DFT results

Formula	Symmetry	Functional	Result
cubic BiCsNa2	Fm-3m	DFT (PBEsol)	bulk modulus 17 GPa
trigonal Co7Ni2	P-31m	DFT (PBEsol)	elastic constant C13 126.2 GPa; elastic constant C33 474.0 GPa; elastic constant C44 103.7 GPa; largest spin moment on one atom 1.710 μB; Poisson's ratio (Hill average) 0.287; longitudinal speed of sound in a polycrystal 6.525 km/s
tetragonal ordered Mg0.5Cd0.5Ag	P4/mmm	DFT (r2SCAN)	density of states within about 0.2 eV of the Fermi level 0.262 states/eV per atom
ZrMoGaC	P3m1	r2SCAN+rVV10	density of states within about 0.4 eV of the Fermi level 0.438 states/eV per atom